Simulation summary

ordered Sr0.5Ca0.5Br1.5Cl0.5 (space group R3m) was studied in GGA-PBE, where its computed energy gap equals 4.30 eV.
An ultrathin sheet of tolbachite (CuCl2) (layer count 2) was studied in rSCAN, where its computed energy gap equals 0.70 eV.